DFT results

| formula | symmetry | system | theory | remark | electron affinity χ [eV] | measured |
|---|---|---|---|---|---|---|
| Br₃CsSr | #62 | (100) slab, t_film = 8.4 Å | rSCAN | - | 2.06 | - |
| zinc-blende AlAs | F-43m | (110) surface, 6.0 Å film | HSE06@PBE | - | 4.88 | AlAs (zincblende, F-43m): electron affinity 3.51 eV (298 K) |
| AsSb₂Sc₃Se₃Te₆ | - | freestanding sheet | PW91 | doubtful | 5.06 | - |
| Cl₄Cr₃InO₄ | - | freestanding sheet | RPBE | doubtful | 4.84 | - |
| arsenopyrite AsFeS | - | (010) slab, t_film = 5.6 Å | GGA-PBE | doubtful | 4.66 | - |
| ordered Cd₀.₅Zn₀.₅Br₂ | #12 | freestanding sheet, 2-layer | HSE06@PBE | - | 3.61 | - |
| ordered PbZr₀.₅Ti₀.₅O₃ | #38 | (010) slab, t_film = 8.0 Å | LDA | - | 3.04 | - |
| alpha-Li₂O | - | (111) slab, t_film = 5.3 Å | GGA-PBEsol | - | 1.01 | - |
| Li₃Sb | #194 | (112̄0) slab, t_film = 11.4 Å | PBE+D3 | - | 3.52 | Li3Sb (hexagonal, P63/mmc): electron affinity 2.9 eV (n-type) |
| ordered Mg₀.₂Zn₀.₈S | #82 | (100) slab, t_film = 8.6 Å | PBE0@PBE | - | 3.63 | - |
| beta-PtI2 | P21/c | (001) surface, 10.0 Å film | GGA-PBEsol | - | 5.19 | - |
| GeSe | - | freestanding sheet | LDA | - | 3.58 | - |
| In3GaSe3S | Pm | sheet, 1 layer | r2SCAN+rVV10 | doubtful | 4.24 | - |
| Na3ClI2 | P-3m1 | (11-20) surface, 8.8 Å film | BLYP | - | 1.83 | - |
| CO₃Rb₂ | #193 | (101̄1) slab, t_film = 6.1 Å | GGA-PBEsol | - | 0.82 | - |
| Sb₂Se₂SnTe₂ | #160 | freestanding sheet, 1-layer slab | rVV10 | doubtful | 4.94 | - |
| AsGa₃P₂ | #156 | (112̄0) slab, t_film = 3.9 Å | GGA-PBEsol | - | 3.77 | - |
| ordered In₀.₂₅Ga₀.₂₅Al₀.₅P | #156 | (112̄0) slab, t_film = 7.8 Å | SCAN | - | 3.76 | - |
| BN | #187 | freestanding sheet, 2-layer | HSE06@PBE | doubtful | 0.96 | BN (cubic, F-43m): electron affinity -0.3 eV |
| beta-Ge₃N₄ | #176 | (0001) slab, t_film = 6.2 Å | PBE+D3 | - | 5.17 | - |
| orthorhombic tridymite (O₂Si) | #20 | (110) slab, t_film = 13.1 Å | GGA-PBEsol | - | 4.74 | O2Si (amorphous): electron affinity 0.9 eV (300 K, approximate) |
| NaSbZn | - | (100) slab, thickness ≈ 9 Å | GGA-PBEsol | - | 3.34 | - |
| LiInSe2 | Pna21 | (010) surface, 17.1 Å film | r2SCAN+rVV10 | - | 4.06 | - |
| Na2S | Fm-3m | (110) surface, 11.3 Å film | PBE+D3(BJ) | - | 2.29 | - |
| BeS₂TeZn₂ | #44 | (010) slab, t_film = 3.9 Å | GGA-PBEsol | - | 2.57 | - |
| alpha-GeTe | R3m | (11-20) surface, 8.4 Å film | GGA-PBE | - | 4.06 | GeTe (R3m): electron affinity 4.2 eV (2e+20 carriers per cm³, from Al-Al2O3-GeTe junction, tunnelling) |
| PbCdSSe | R3m | (11-20) surface, 8.2 Å film | GGA-PBEsol | - | 3.67 | - |
| N₂SiZn | #166 | (112̄0) slab, t_film = 5.6 Å | GGA-PBE | - | 4.18 | - |
| AlGaNP | #156 | (112̄0) slab, t_film = 5.3 Å | HSE06 | - | 3.97 | - |
| Ag2LiCl2Br | P3m1 | (11-20) surface, 5.8 Å film | HSE06 | - | 3.98 | - |
| AlO₃Sc | #161 | (112̄0) slab, t_film = 7.6 Å | GGA-PBE | - | 2.96 | - |
| InAlSb2 | R3m | (11-20) surface, 6.8 Å film | PBE0@PBE | - | 4.12 | - |